Calculated properties

## 4H-silicon carbide, Li_C center, 4H polytype, Li displaced from the quasi-cubic C site into a vacancy-interstitial-like configuration, q = -1
DFT (PBEsol) results
remark: from a small supercell, whose images affect the defect strongly
d(Li–C) for the nearest C atom among the neighbours of Li and of its original site: 1.99 Å
Li–C bond-stretching force constant (closest C atom among the neighbours of Li and of its original site): 3.0 eV/Å²
d(Li–C) for the 2nd–3rd closest C neighboring Li or its starting site: 2.03 Å
Li–C bond-stretching force constant k (2nd–3rd closest C among the neighbours of Li and of its original site): 2.2 eV/Å²
Li–Si distance for the 2 nearest Si atoms among the neighbors of Li and of its initial site: 2.17 Å
spring constant for stretching between lithium and each of the 2 closest silicon atoms adjacent to it or to its initial position: 6.0 eV/Å²